{"formula": "tetragonal PtIn4", "sg": "P4/nbm, tetragonal", "xc": "HSE06 hybrid DFT", "remark": "doubtful", "density of electronic states g(E) within roughly 0.2 eV on either side of the Fermi level [states/eV per atom]": 0.349}
{"formula": "Ruddlesden-Popper dibarium stannate", "case": "substitutional Ge impurity at the O site (Ge_O) (next to 1 Sn), on 1 of 20 sublattice sites", "xc": "r2SCAN meta-GGA", "ΔE_sub [eV]": 7.64}
{"formula": "tetragonal TiNb2Ga4", "sg": "I4/mmm, tetragonal", "case": "substitutional Hf impurity at the Ti site (Hf_Ti), on 1 of 4 sublattice sites", "xc": "HSE06 hybrid DFT", "ΔE_sub [eV]": -0.67}
{"formula": "trigonal HfZr2S6", "sg": "P-3m1, trigonal", "case": "neutral Zr-on-Hf antisite defect (Zr_Hf), periodic cell with 36 atoms", "xc": "TPSS", "theoretical E_gap (HOMO-LUMO) [eV]": 0.000}
{"formula": "tetragonal Zr2MnRh", "sg": "P4/mmm, tetragonal", "case": "(110) slab, 9.0 Å thick", "xc": "HSE06 hybrid DFT", "net magnetic moment μ [μB/atom]": 0.55}
{"formula": "trigonal AlBNP", "sg": "P3m1, trigonal", "case": "(11-20) slab, 6.3 Å thick", "xc": "DFT (PBEsol)", "valence band maximum below the vacuum level [eV]": 5.31}
{"formula": "Pb4S3Se", "sg": "R-3m", "case": "neutral Se-on-S antisite (site 2 of 2), 32-atom cell, from the pure elements", "xc": "r2SCAN meta-GGA", "formation enthalpy [eV]": 0.06}
{"formula": "tetragonal La4SnSe3", "sg": "I4/mmm, tetragonal", "case": "(100) slab, 15.4 Å thick", "xc": "DFT (PBEsol)", "work function Φ [eV]": 2.94}